Computed values

According to rev-vdW-DF2, TiSe2 [R-3m] (at 4 GPa) has a near-Fermi-level density of states (DOS, window half-width ≈ 0.2 eV) of 0.362 states/eV per atom and a mean magnitude of the group velocity on the Fermi surface of 4.418 10⁵ m/s. According to AM05, A15 V3Au (+1% strain along [001], no Poisson relaxation) has a near-Fermi-level density of states (DOS, window half-width ≈ 0.2 eV) of 1.813 states/eV per atom. According to HSE06, FeCo4Ni [P6/mmm] has a near-Fermi-level density of states (DOS, window half-width ≈ 0.2 eV) of 0.446 states/eV per atom, a spin polarization ratio near the Fermi energy of -55.57 % and a maximum atom-resolved spin moment of 3.236 μB. At the LAK level, NiPtCuAl3 [Pmm2] shows a near-Fermi-level density of states (DOS, window half-width ≈ 0.2 eV) of 0.414 states/eV per atom. At the SCAN level, Pt2In3 [P-3m1] shows a near-Fermi-level density of states (DOS, window half-width ≈ 0.2 eV) of 0.208 states/eV per atom. At the r2SCAN level, TiTaRu2Ga4 [P4mm] shows a near-Fermi-level density of states (DOS, window half-width ≈ 0.2 eV) of 0.641 states/eV per atom. At the r2SCAN+D3(BJ) level, Ta2ReS4Se2 [P3m1] shows a near-Fermi-level density of states (DOS, window half-width ≈ 0.2 eV) of 0.585 states/eV per atom and a maximum atom-resolved spin moment of 0.510 μB. At the SOGGA level, MnGaGe [P4/nmm] (-2% (001) biaxial strain) shows a near-Fermi-level density of states (DOS, window half-width ≈ 0.2 eV) of 0.588 states/eV per atom, a spin polarization ratio near the Fermi energy of -44.62 % and a maximum atom-resolved spin moment of 1.806 μB. In experiments on unstrained MnGaGe (Cu2Sb type, P4/nmm), the ordered moment is 1.66 μB (for Mn, M(I) site). At the r2SCAN level, CoNi3 [P4/nmm] shows a near-Fermi-level density of states (DOS, window half-width ≈ 0.2 eV) of 1.087 states/eV per atom, a spin polarization ratio near the Fermi energy of -72.37 %, a polycrystalline shear modulus in the Voigt-Reuss-Hill approximation of 108.9 GPa, a Young's modulus (Voigt–Reuss–Hill average) of 280.1 GPa, an elastic constant C11 of 399.6 GPa and an elastic constant C12 of 89.77 GPa. According to r2SCAN+SOC, TiPt3Li2 [Cmmm] has a near-Fermi-level density of states (DOS, window half-width ≈ 0.2 eV) of 0.296 states/eV per atom. According to GAM, La4NiPdN4 [Cmmm] (+3.6% biaxial strain in the (001) plane, other dimensions held) has a near-Fermi-level density of states (DOS, window half-width ≈ 0.2 eV) of 0.263 states/eV per atom. At the TASK level, RuO2 [C2/m] (+1% biaxial strain in the (001) plane) shows a near-Fermi-level density of states (DOS, window half-width ≈ 0.2 eV) of 0.491 states/eV per atom. At the HSE06 level, Cu2InSn [Amm2] shows a near-Fermi-level density of states (DOS, window half-width ≈ 0.2 eV) of 0.261 states/eV per atom and a mean magnitude of the group velocity on the Fermi surface of 13.03 10⁵ m/s. At the r2SCAN level, Ti2CrCoPt2Al2 [Pmmm] (uniaxial [100] strain of +1.5%) (remark: doubtful) shows a near-Fermi-level density of states (DOS, window half-width ≈ 0.2 eV) of 0.330 states/eV per atom, a spin polarization ratio near the Fermi energy of 93.33 % and a maximum atom-resolved spin moment of 1.511 μB. According to rSCAN, Mn2SbBi [R-3m] has a near-Fermi-level density of states (DOS, window half-width ≈ 0.2 eV) of 0.285 states/eV per atom, a mean magnitude of the group velocity on the Fermi surface of 8.929 10⁵ m/s, a spin polarization ratio near the Fermi energy of 64.50 % and a maximum atom-resolved spin moment of 4.120 μB. At the r2SCAN level, CoPdSn2 [P-3m1] shows a near-Fermi-level density of states (DOS, window half-width ≈ 0.2 eV) of 0.537 states/eV per atom and a mean magnitude of the group velocity on the Fermi surface of 6.683 10⁵ m/s.